First-principles data

1. Sr2Ca2Ni3C5 (space group C2/m): r²SCAN mean Bader charge (Sr) 1.37 e, mean Bader charge (Ca) 1.45 e, mean Bader charge (Ni) -0.21 e, mean Bader charge (C) -1.01 e